{"formula": "CsCl-type AlCo", "xc": "PBEsol+SOC", "D(E) averaged from about 0.4 eV below to about 0.4 eV above E_F [states/eV per atom]": 0.477}
{"formula": "CuSc4Mg3", "sg": "P4/mmm", "case": "neutral magnesium monovacancy (12-fold site), 32-atom supercell", "xc": "hybrid DFT (HSE06)", "D(E) averaged from about 0.4 eV below to about 0.4 eV above E_F [states/eV per atom]": 0.695}
{"formula": "CuNiCo4", "sg": "R3", "xc": "r²SCAN+rVV10", "D(E) averaged from about 0.4 eV below to about 0.4 eV above E_F [states/eV per atom]": 0.809, "spin polarisation of the electronic states near the Fermi level [%]": -69.28, "maximum local spin moment [μB]": 1.934}
{"formula": "In6AsSb5", "sg": "Amm2", "case": "neutral antisite antimony on the indium sublattice (site 2 of 4), 24-atom supercell", "xc": "DFT-PBEsol", "remark": "doubtful", "D(E) averaged from about 0.4 eV below to about 0.4 eV above E_F [states/eV per atom]": 0.370}
{"formula": "MnTiSc2Si2", "sg": "P-4m2", "case": "neutral hydrogen interstitial defect, 24-atom supercell", "xc": "DFT-PBEsol", "D(E) averaged from about 0.4 eV below to about 0.4 eV above E_F [states/eV per atom]": 0.764, "spin polarisation of the electronic states near the Fermi level [%]": -1.97, "total spin magnetic moment of the cell [μB]": 2.026, "maximum local spin moment [μB]": 1.399}
{"formula": "Zn3Cu2Hf3", "sg": "P-62m", "case": "cadmium-on-copper substitution, on 1 of 6 sublattice sites", "xc": "OFR2", "D(E) averaged from about 0.4 eV below to about 0.4 eV above E_F [states/eV per atom]": 0.711}
{"formula": "WTi4Hf", "sg": "Cmmm", "xc": "r²SCAN-L", "D(E) averaged from about 0.4 eV below to about 0.4 eV above E_F [states/eV per atom]": 1.404, "excess enthalpy over a mechanical mixture of Cmmm Ti5W and Cmmm Hf5W [meV per atom]": 0.395}
{"formula": "AlRu4Ti3", "sg": "Pmmm", "case": "neutral titanium monovacancy (14-fold site), 32-atom supercell", "xc": "HSE12s", "D(E) averaged from about 0.4 eV below to about 0.4 eV above E_F [states/eV per atom]": 0.393}
{"formula": "SnRu6Hf5", "sg": "Immm", "xc": "N12", "D(E) averaged from about 0.4 eV below to about 0.4 eV above E_F [states/eV per atom]": 0.245}
{"formula": "NiCaAsN", "sg": "P4/nmm", "case": "strontium-on-calcium substitution, on 1 of 8 sublattice sites", "xc": "v2-sregTM", "D(E) averaged from about 0.4 eV below to about 0.4 eV above E_F [states/eV per atom]": 0.381}
{"formula": "Ga4Pd3PtCa2", "sg": "C222", "case": "zinc-on-gallium substitution (site 2 of 3), on 1 of 12 sublattice sites", "xc": "optB88-vdW", "D(E) averaged from about 0.4 eV below to about 0.4 eV above E_F [states/eV per atom]": 0.441}
{"formula": "Ti5Te8", "sg": "C2/m", "xc": "mBEEF", "D(E) averaged from about 0.4 eV below to about 0.4 eV above E_F [states/eV per atom]": 0.741}
{"formula": "Ge4C", "sg": "P-1", "case": "arsenic-on-germanium substitution (site 4 of 4), on 1 of 24 sublattice sites", "xc": "r²SCAN+D3(BJ)", "D(E) averaged from about 0.4 eV below to about 0.4 eV above E_F [states/eV per atom]": 0.104}
{"formula": "ZrTi2MoZn2", "sg": "Cmmm", "xc": "DFT (r2SCAN)", "D(E) averaged from about 0.4 eV below to about 0.4 eV above E_F [states/eV per atom]": 0.797, "Hill shear modulus [GPa]": 45.17, "E_Hill [GPa]": 121.1, "excess enthalpy over a mechanical mixture of Cmmm Ti3MoZn2 and Cmmm Zr3MoZn2 [meV per atom]": 46.92, "Poisson's ratio (Voigt–Reuss–Hill average)": 0.341, "aggregate compressional wave velocity V_P [km s⁻¹]": 5.199}
{"formula": "Ti4Zr2HfN7", "sg": "R3m", "case": "boron-on-nitrogen substitution (site 7 of 7), 14.3% B-doped", "xc": "DFT (LDA)", "D(E) averaged from about 0.4 eV below to about 0.4 eV above E_F [states/eV per atom]": 0.379}
{"formula": "Ag5PdBa6", "sg": "Cmmm", "xc": "r²SCAN+D3(BJ)-ATM", "D(E) averaged from about 0.4 eV below to about 0.4 eV above E_F [states/eV per atom]": 0.755}
{"formula": "Pd13W3", "sg": "Amm2", "xc": "TM", "D(E) averaged from about 0.4 eV below to about 0.4 eV above E_F [states/eV per atom]": 0.788}
{"formula": "CuHf5Sb3", "sg": "P63/mcm", "case": "neutral antisite hafnium on the copper sublattice, 36-atom supercell", "xc": "DFT-PBEsol", "D(E) averaged from about 0.4 eV below to about 0.4 eV above E_F [states/eV per atom]": 0.622}
{"formula": "PuS", "sg": "Fm-3m", "case": "P substituting for S, 1 in 16", "xc": "DFT-PBEsol", "D(E) averaged from about 0.4 eV below to about 0.4 eV above E_F [states/eV per atom]": 2.803, "spin polarisation of the electronic states near the Fermi level [%]": 88.55, "total spin magnetic moment of the cell [μB]": 88.04, "maximum local spin moment [μB]": 4.828}
{"formula": "AuCo2Se4", "sg": "I41/amd", "case": "neutral cobalt monovacancy, 28-atom supercell", "xc": "HSEsol", "D(E) averaged from about 0.4 eV below to about 0.4 eV above E_F [states/eV per atom]": 0.352}
{"formula": "Fe2C", "sg": "Pbcm", "xc": "DFT-PBEsol", "D(E) averaged from about 0.4 eV below to about 0.4 eV above E_F [states/eV per atom]": 0.831, "spin polarisation of the electronic states near the Fermi level [%]": -26.89, "maximum local spin moment [μB]": 2.027}
{"formula": "V4C3Si", "sg": "P63/mmc", "case": "Ta substituting for V (6-fold site), 12.5% Ta", "xc": "optB88-vdW", "D(E) averaged from about 0.4 eV below to about 0.4 eV above E_F [states/eV per atom]": 0.618}
{"formula": "K2NaZnF6", "sg": "I4/m", "xc": "hybrid DFT (HSE06)", "D(E) averaged from about 0.4 eV below to about 0.4 eV above E_F [states/eV per atom]": 0.474}
{"formula": "AlTi4SiC2", "sg": "P-6m2", "case": "neutral titanium monovacancy (site 1 of 2), 32-atom supercell", "xc": "hybrid DFT (HSE06)", "D(E) averaged from about 0.4 eV below to about 0.4 eV above E_F [states/eV per atom]": 0.305}